Simulation summary

Q: What does r²SCAN-D4//ωB97X-D3(BJ) give for gaseous Rh(CH3O)2Cl?
A: The spin-splitting energy E(S = 1) − E(S = 0) is 10.2 kJ mol⁻¹.

Task: estimate the ωB97M-V//ωB97X-V result for gaseous Ni(NH2NH)(dmap) (dmap: 1-dimethylamino-2-propoxide).
Answer: spin-splitting energy E(S = 1) − E(S = 0) 21.4 kJ mol⁻¹